Computed values

| compound | case | method | result |
|---|---|---|---|
| ligand redistribution B(CH3)3(g) + SiCl(CH3)3(g) → BCl(CH3)2(g) + Si(CH3)4(g) | - | ωB97X-D3(BJ) | 298 K reaction entropy at 1 bar -5.7 J/(mol K); zero-point vibrational energy contribution to the heat of reaction 0.4 kJ mol⁻¹ |
| the gas-phase ligand exchange WOF4 + AlI3 → WOF3I + AlFI2 | - | ωB97X-D3(BJ) | 298 K reaction entropy at 1 bar 24.5 J/(mol K); zero-point vibrational energy contribution to the heat of reaction -0.5 kJ mol⁻¹ |
| ligand redistribution SiF3CH2CH3(g) + Zn(C2H5)2(g) → SiF2(CH2CH3)2(g) + Zn(C2H5)F(g) | - | ωB97X-D3(BJ) | 298 K reaction entropy at 1 bar -8.4 J/(mol K); zero-point vibrational energy contribution to the heat of reaction 1.4 kJ mol⁻¹ |
| protolytic elimination of HF from AlF3 + CH3OH to form Al(CH3O)F2 in the gas phase | - | ωB97X-D3(BJ) | 298 K reaction entropy at 1 bar -1.4 J/(mol K) |
| protolytic elimination of HF from TaF5 + HBr to form TaBrF4 in the gas phase | - | ωB97X-D3(BJ) | 298 K reaction entropy at 1 bar 4.8 J/(mol K); zero-point vibrational energy contribution to the heat of reaction 4.8 kJ mol⁻¹ |
| insertion channel of the gas-phase SiHCl + SiBr4 reaction leading to SiHBrClSiBr3 | - | ωB97X-D3(BJ) | 298 K reaction entropy at 1 bar -151.0 J/(mol K); zero-point vibrational energy contribution to the heat of reaction 10.7 kJ mol⁻¹ |
| the gas-phase abstraction Ru(cod)(CO)3 + H → Ru(cyclo[CH2CH2CHCHCH2CHCHCH])(CO)3 + H2 | cod: 1,5-cyclooctadiene | ωB97X-D3(BJ) | 298 K reaction entropy at 1 bar 25.0 J/(mol K); zero-point vibrational energy contribution to the heat of reaction -10.0 kJ mol⁻¹ |
| the gas-phase oxidative addition WCp2 + SiH2Cl2 → W(SiH2Cl)Cp2Cl | - | ωB97X-D3(BJ) | 298 K reaction entropy at 1 bar -195.6 J/(mol K); zero-point vibrational energy contribution to the heat of reaction 14.7 kJ mol⁻¹ |